First-principles data

tetragonal Sc₂CrAu₉ [P4/mmm, no. 123] by PBEsol+DMFT -> largest screened d-shell local moment in the paramagnetic phase 4.585 μ_B, largest unscreened (instantaneous) d-shell local moment 4.633 μ_B
HfFeNi6 [P4/mmm], +1% uniaxial strain along [001] by PBEsol+DMFT -> largest screened d-shell local moment in the paramagnetic phase 2.673 μ_B, largest unscreened (instantaneous) d-shell local moment 2.851 μ_B
rhombohedral nickel titanium trioxide (NiTiO₃) [R32, no. 155], R32-ordered, unlike-pair fraction 88% by PBEsol+DMFT (remark: not the ground state) -> largest screened d-shell local moment in the paramagnetic phase 1.851 μ_B, largest unscreened (instantaneous) d-shell local moment 1.896 μ_B
Mn8P2Sb5As [Cm] by PBEsol+DMFT -> largest screened d-shell local moment in the paramagnetic phase 2.356 μ_B, largest unscreened (instantaneous) d-shell local moment 2.825 μ_B
orthorhombic ScFeC₂ [Amm2, no. 38], (001) plane strained biaxially by -0.8% by PBEsol+DMFT -> largest screened d-shell local moment in the paramagnetic phase 0.513 μ_B, largest unscreened (instantaneous) d-shell local moment 1.780 μ_B, quasiparticle mass enhancement factor m*/m_b 1.524
cubic HfZrRh₄ [F-43m, no. 216] by PBEsol+DMFT -> largest screened d-shell local moment in the paramagnetic phase 0.058 μ_B, largest unscreened (instantaneous) d-shell local moment 1.261 μ_B, quasiparticle mass enhancement factor m*/m_b 1.089
B2 CoFe [Pm-3m] by PBEsol+DMFT -> largest screened d-shell local moment in the paramagnetic phase 2.318 μ_B, largest unscreened (instantaneous) d-shell local moment 2.618 μ_B
monoclinic NiTeBr [C2/m, no. 12] by PBEsol+DMFT -> largest screened d-shell local moment in the paramagnetic phase 0.176 μ_B, largest unscreened (instantaneous) d-shell local moment 1.010 μ_B, quasiparticle mass enhancement factor m*/m_b 1.325